Crystal	Case	Functional	Remark	Result
hydroxylated α-Al2O3(0001), with 15.3 bridging OH per nm²	reaction O-H* + B(NMe2)3 → O-B(NMe2)2* + HNMe2 (first ligand exchange), 1.37 nm² cell	r2SCAN+rVV10	-	TS bond length of the new H-N bond 1.05 angstrom; TS bond length of the new B-O bond 2.10 angstrom; saddle-point distance R(O···H) of the bond broken in the reaction 2.29 angstrom; saddle-point distance R(B···N) of the bond broken in the reaction 1.63 angstrom
amorphous SiO2 with a surface OH density of 4.1 nm⁻²	reaction O-H* + O-Ta(NtBu)(NMe2)2* → (O)2Ta(NtBu)(NMe2)* + HNMe2 (later ligand exchange; following O-H* + Ta(NtBu)(NMe2)3 → O-Ta(NtBu)(NMe2)2* + HNMe2; the grafted Ta is bonded to one O of the surface), computational cell spanning 1.45 nm^2	r2SCAN+rVV10	one patch of a glass that a learned potential made	TS bond length of the new H-N bond 1.13 angstrom; TS bond length of the new Ta-O bond 3.25 angstrom; saddle-point distance R(O···H) of the bond broken in the reaction 1.38 angstrom; saddle-point distance R(Ta···N) of the bond broken in the reaction 2.14 angstrom
Ge(100)-(2×1) with one OH and one H per dimer, all OH on the same side of the dimer row	reaction O-H* + Ta(NMe2)5 → O-Ta(NMe2)4* + HNMe2 (first ligand exchange), 1.28 nm² simulation cell	r2SCAN+rVV10	-	transition-state interatomic distance of the H–N bond made in the reaction 1.49 angstrom; transition-state interatomic distance of the Ta–O bond made in the reaction 2.31 angstrom; R(O-H) in the transition-state geometry, bond broken 1.09 angstrom; R(Ta-N) in the transition-state geometry, bond broken 2.18 angstrom; lower limit of the transition-state imaginary frequency 351 cm-1
β-Si3N4(0001) surface with 6.0 NH2/nm² and 6.0 NH/nm²	reaction N-SiH2(NMe2)* + NH3 → N-SiH2(NH2)* + HNMe2 (co-reactant's ligand exchange; following N-H* + SiH2(NMe2)2 → N-SiH2(NMe2)* + HNMe2; the grafted Si is bonded to one NH of the surface), computational cell spanning 1.50 nm^2	r2SCAN+rVV10	-	TS bond length of the new H-N bond 1.23 angstrom; TS bond length of the new Si-N bond 2.08 angstrom; saddle-point distance R(N···H) of the bond broken in the reaction 1.37 angstrom; saddle-point distance R(Si···N) of the bond broken in the reaction 1.89 angstrom; lower limit of the transition-state imaginary vibrational frequency 1098 cm-1